DFT results

LaRh3Ga2 in P6/mmm, neutral La vacancy, 36-atom cell
functional: BEEF-vdW
density of states within about 0.4 eV of the Fermi level: 0.492 states/eV per atom